DFT results

formula; symmetry; system; method; remark; result; experimental value
AgAl6CuTi4; C2/m; -; r2SCAN meta-GGA; -; "unit-cell edge length a 7.826 Å; unit-cell edge length b 7.791 Å; unit-cell edge length c 6.427 Å; mass per unit volume 4.669 g/cm^3; mean distance to the closest neighbouring atom 2.742 Å; lattice parameter β (conventional cell) 107.7 °"; -
AgAl4Cu; P4/mmm; -; r2SCAN meta-GGA; -; "unit-cell edge length a 4.105 Å; unit-cell edge length c 6.080 Å; mass per unit volume 4.527 g/cm^3; mean distance to the closest neighbouring atom 2.504 Å; Al–neighbour distance averaged over the 10 closest atoms 2.792 Å"; -
ordered Ba0.5Sr0.5Ni2; Immm; -; r2SCAN meta-GGA; -; "unit-cell edge length a 3.975 Å; unit-cell edge length b 6.885 Å; unit-cell edge length c 9.069 Å; mass per unit volume 6.151 g/cm^3; mean distance to the closest neighbouring atom 2.598 Å"; -
BiCuS2; R-3m; -; r2SCAN meta-GGA; -; "unit-cell edge length a 4.193 Å; unit-cell edge length c 21.42 Å; mass per unit volume 5.143 g/cm^3; mean distance to the closest neighbouring atom 2.287 Å"; BiCuS2 (emplectite, Pnma): density = 6.38 g/cm³
AgAuIn2Zr8; C2/m; +2% isotropic strain within the (001) plane; r2SCAN meta-GGA; -; "unit-cell edge length a 8.870 Å; unit-cell edge length b 8.891 Å; unit-cell edge length c 7.051 Å; mass per unit volume 7.954 g/cm^3; mean distance to the closest neighbouring atom 3.121 Å; minimum distance from Zr to its nearest neighbors 3.113 Å"; -
AsSbSnZn; R3m; -; r2SCAN meta-GGA; -; "unit-cell edge length a 4.283 Å; unit-cell edge length c 21.38 Å; mass per unit volume 5.585 g/cm^3; mean distance to the closest neighbouring atom 2.601 Å"; -
CoIn2Sc3; P4/mmm; +1.2% isotropic strain within the (110) plane; DFT (PBEsol); -; "unit-cell edge length a 3.205 Å; unit-cell edge length c 11.44 Å; mass per unit volume 5.985 g/cm^3; mean distance to the closest neighbouring atom 2.877 Å; minimum distance from Co to its nearest neighbors 2.692 Å; maximum first-shell bond length around cobalt 2.732 Å"; -
Br3CdCl3RbSb; P1; under uniaxial strain of +1.6% in the [100] direction; r2SCAN meta-GGA; -; "unit-cell edge length a 7.141 Å; unit-cell edge length b 7.049 Å; unit-cell edge length c 7.325 Å; mass per unit volume 3.469 g/cm^3; mean distance to the closest neighbouring atom 2.767 Å; minimum distance from Sb to its nearest neighbors 2.667 Å"; -
D022-GaMn3; I4/mmm; under uniaxial strain of -1% in the [001] direction; r2SCAN meta-GGA; -; "unit-cell edge length a 3.828 Å; unit-cell edge length c 7.239 Å; mass per unit volume 7.343 g/cm^3; mean distance to the closest neighbouring atom 2.634 Å; minimum distance from Ga to its nearest neighbors 2.634 Å; maximum first-shell bond length around gallium 2.707 Å"; unstrained GaMn3 (tetragonal, I4/mmm): a = 3.91, c = 7.1 Å, density = 7184 kg/m³, or 7.184 g/cm³ (300 K, from X-ray cell)
In2Ga5P3Sb4; R3m; -; r2SCAN meta-GGA; -; "unit-cell edge length a 4.226 Å; unit-cell edge length c 72.42 Å; mass per unit volume 5.152 g/cm^3; mean distance to the closest neighbouring atom 2.533 Å"; -
CGeSi2; Fmm2; under uniaxial strain of -2.4% in the [001] direction; r2SCAN meta-GGA; -; "unit-cell edge length a 3.508 Å; unit-cell edge length b 8.915 Å; unit-cell edge length c 8.264 Å; mass per unit volume 3.619 g/cm^3; mean distance to the closest neighbouring atom 1.952 Å; minimum distance from Si to its nearest neighbors 1.920 Å"; -
ordered BaSe0.25Te0.75; Pmmm; -; r2SCAN meta-GGA; -; "unit-cell edge length a 4.912 Å; unit-cell edge length b 6.975 Å; unit-cell edge length c 9.858 Å; mass per unit volume 4.970 g/cm^3; mean distance to the closest neighbouring atom 3.443 Å; minimum distance from Ba to its nearest neighbors 3.391 Å"; -
AgLa3O6; P2/m; -; r2SCAN meta-GGA; -; "unit-cell edge length a 3.979 Å; unit-cell edge length b 5.753 Å; unit-cell edge length c 6.978 Å; mass per unit volume 6.653 g/cm^3; mean distance to the closest neighbouring atom 2.182 Å; lattice parameter β (conventional cell) 104.2 °"; -
SnTe; Pnma; -1% isotropic strain within the (100) plane; r²SCAN+rVV10; -; "unit-cell edge length a 12.28 Å; unit-cell edge length b 4.376 Å; unit-cell edge length c 4.722 Å; mass per unit volume 6.450 g/cm^3; mean distance to the closest neighbouring atom 2.948 Å; minimum distance from Te to its nearest neighbors 2.948 Å"; unstrained SnTe (Fm-3m): density = 6.5 g/cm³
Au2SbSn; R-3m; -; r2SCAN meta-GGA; -; "unit-cell edge length a 4.081 Å; unit-cell edge length c 19.20 Å; mass per unit volume 11.41 g/cm^3; mean distance to the closest neighbouring atom 2.848 Å; minimum distance from Sb to its nearest neighbors 2.849 Å; maximum first-shell bond length around antimony 2.849 Å"; -
Nb2O5; C2/m; under uniaxial strain of -0.8% in the [100] direction; r2SCAN meta-GGA; -; "unit-cell edge length a 8.277 Å; unit-cell edge length b 6.810 Å; unit-cell edge length c 5.421 Å; mass per unit volume 3.657 g/cm^3; mean distance to the closest neighbouring atom 1.851 Å; minimum distance from O to its nearest neighbors 1.812 Å"; unstrained Nb2O5 (phase not stated): density = 4.47 g/cm³ (theoretical (fully dense))
PbCd2SeTe2; Cm; +0.75% uniaxial strain along [010]; r2SCAN meta-GGA; -; "unit-cell edge length a 15.43 Å; unit-cell edge length b 4.573 Å; unit-cell edge length c 6.612 Å; mass per unit volume 5.816 g/cm^3; mean distance to the closest neighbouring atom 2.786 Å; minimum distance from Te to its nearest neighbors 2.843 Å"; -
LaSbSn2; P4/mmm; -; r2SCAN meta-GGA; -; "unit-cell edge length a 4.708 Å; unit-cell edge length c 5.049 Å; mass per unit volume 7.390 g/cm^3; mean distance to the closest neighbouring atom 3.329 Å; Sn–neighbour distance averaged over the 12 closest atoms 3.411 Å"; -
primitive-mixed CuAu Cu2S4SnZn; -; -3.6% isotropic strain within the (001) plane; r2SCAN meta-GGA; -; "unit-cell edge length a 5.211 Å; unit-cell edge length c 5.664 Å; mass per unit volume 4.744 g/cm^3; mean distance to the closest neighbouring atom 2.302 Å; minimum distance from Sn to its nearest neighbors 2.424 Å; maximum first-shell bond length around tin 2.424 Å"; unstrained Cu2S4SnZn (tetragonal, I-4): density = 4.49 g/cm³ (directly measured density)
ordered In0.25Ga0.75P0.25Sb0.75; P3m1; -; r2SCAN meta-GGA; -; "unit-cell edge length a 4.279 Å; unit-cell edge length c 14.20 Å; mass per unit volume 5.310 g/cm^3; mean distance to the closest neighbouring atom 2.577 Å"; -
C2H3HgClN; P2_1/m; -; r²SCAN+D3(BJ); doubtful; "unit-cell edge length a 4.329 Å; unit-cell edge length b 5.329 Å; unit-cell edge length c 9.585 Å; lattice parameter β (conventional cell) 90.95 °"; -
AgBrCl3Ga; P1; under uniaxial strain of -1% in the [100] direction; HSE06 hybrid DFT; -; "unit-cell edge length a 6.223 Å; unit-cell edge length c 6.750 Å; mass per unit volume 3.010 g/cm^3; mean distance to the closest neighbouring atom 2.291 Å; minimum distance from Cl to its nearest neighbors 2.192 Å; maximum first-shell bond length around chlorine 2.196 Å"; -
S6SnTiZr; P3m1; under uniaxial strain of -1% in the [11-20] direction; r²SCAN+D3(BJ); -; "unit-cell edge length a 3.585 Å; unit-cell edge length c 17.50 Å; mass per unit volume 3.860 g/cm^3; mean distance to the closest neighbouring atom 2.512 Å; minimum distance from Zr to its nearest neighbors 2.540 Å; maximum first-shell bond length around zirconium 2.548 Å"; -
AlCrSe3; Cmc2_1; -; r²SCAN+rVV10; -; "unit-cell edge length a 3.772 Å; unit-cell edge length b 19.37 Å; unit-cell edge length c 6.139 Å; mass per unit volume 4.678 g/cm^3; mean distance to the closest neighbouring atom 2.403 Å"; -
AgMg4Rh; P4/mmm; at 1.5 GPa; r2SCAN meta-GGA; -; "unit-cell edge length a 3.247 Å; unit-cell edge length c 10.00 Å; mass per unit volume 4.849 g/cm^3; mean distance to the closest neighbouring atom 2.747 Å; minimum distance from Rh to its nearest neighbors 2.681 Å; maximum first-shell bond length around rhodium 2.681 Å"; -
As2In7Sb5; R3m; -; r2SCAN meta-GGA; -; "unit-cell edge length a 4.550 Å; unit-cell edge length c 77.96 Å; mass per unit volume 5.568 g/cm^3; mean distance to the closest neighbouring atom 2.753 Å"; -
TiCoSi; P4/nmm; at 5 GPa; r2SCAN meta-GGA; -; "unit-cell edge length a 3.570 Å; unit-cell edge length c 6.024 Å; mass per unit volume 5.836 g/cm^3; mean distance to the closest neighbouring atom 2.379 Å; minimum distance from Si to its nearest neighbors 2.275 Å; maximum first-shell bond length around silicon 2.275 Å"; -
AlNi2Pd; P4/mmm; at 7.5 GPa; r2SCAN meta-GGA; -; "unit-cell edge length a 3.579 Å; unit-cell edge length c 3.678 Å; mass per unit volume 8.841 g/cm^3; mean distance to the closest neighbouring atom 2.530 Å; minimum distance from Pd to its nearest neighbors 2.530 Å; maximum first-shell bond length around palladium 2.566 Å"; -
P2SnZn; P-4m2; -; r2SCAN meta-GGA; -; "unit-cell edge length a 4.002 Å; unit-cell edge length c 5.632 Å; mass per unit volume 4.529 g/cm^3; mean distance to the closest neighbouring atom 2.412 Å; minimum distance from P to its nearest neighbors 2.375 Å; maximum first-shell bond length around phosphorus 2.523 Å"; P2SnZn (chalcopyrite, I-42d): density = 4.527 g/cm³ (X-ray)
SnGe2Si5; P-42m; +2% uniaxial strain along [001]; r2SCAN meta-GGA; -; "unit-cell edge length a 5.608 Å; unit-cell edge length c 5.743 Å; mass per unit volume 3.718 g/cm^3; mean distance to the closest neighbouring atom 2.422 Å; minimum distance from Sn to its nearest neighbors 2.543 Å; maximum first-shell bond length around tin 2.543 Å"; -
ordered AlAs0.2Sb0.8; Imm2; at 0.5 GPa; r2SCAN meta-GGA; -; "unit-cell edge length a 4.291 Å; unit-cell edge length b 21.46 Å; unit-cell edge length c 6.054 Å; mass per unit volume 4.152 g/cm^3; mean distance to the closest neighbouring atom 2.586 Å; minimum distance from Sb to its nearest neighbors 2.650 Å"; -
CaLi4Sb2; R-3m; -; r2SCAN meta-GGA; -; "unit-cell edge length a 4.666 Å; unit-cell edge length c 24.36 Å; mass per unit volume 3.377 g/cm^3; mean distance to the closest neighbouring atom 2.824 Å"; -